Simulation summary

formula & symmetry & case & functional & remark & result & expt. \\
\hline
In3Ga5N8 & Cm & neutral H interstitial, 32-atom cell & HSE & - & calculated widest band gap in the vicinity of the Fermi level 1.674 eV; calculated electronic gap between occupied and empty levels 0.000 eV & - \\
Sb2Te3 & - & S substituting for Te (3-fold site) in a sheet, 1 in 36 & r²SCAN & doubtful & electron affinity (EA) 4.31 eV & - \\
W₂ReS₆ & Cm & free-standing 2D crystal, layer count 2 & rev-vdW-DF2 & - & E_vac − E_F 4.24 eV & - \\
indium orthophosphate (InPO₄) & I-4 & (100)-oriented surface, t_film = 5.2 Å & HSE12s & - & calculated VBM–CBM gap 5.15 eV & bulk InPO4 (Cmcm): band gap 3.8 eV \\
HfZrTi₃N₅ & R3m & - & r²SCAN & - & lattice constant a 3.092 Å; c lattice constant 37.83 Å & - \\
NiAs-type niobium(II) sulfide & P6₃/mmc & substitutional Cl on the S site (ClS), 1 out of 18 & rev-vdW-DF2 & doubtful: it includes the strain energy of another functional's geometry & ΔE_sub 1.95 eV & - \\
Sn6Ge5Si & P3m1 & Ga substituting for Ge (site 2 of 5), 1 in 15 & GGA-PBEsol & - & ΔE_sub -0.38 eV & - \\
GeSiC2 & Ama2 & (100) surface, 10.6 Å film & r2SCAN+SOC & - & electronic DOS in a window of about ±0.2 eV centered on the Fermi energy 0.232 states/eV per atom & - \\
K₂NaUCl₆ & Fm-3m & - & OFR2 & - & E_f -1.92 eV per atom & - \\
K₃H₂F (100) & Immm & t_film = 3.9 Å & r2SCAN+rVV10 & - & electron affinity (EA) 0.42 eV & - \\
Ba2Au4AgSi3 & P-4m2 & - & HSE03 & - & electronic DOS in a window of about ±0.4 eV centered on the Fermi energy 0.356 states/eV per atom & - \\
ZrNbTe₄ & C2/m & - & LDA & doubtful: it includes the strain energy of another functional's geometry & E_f -0.63 eV per atom & - \\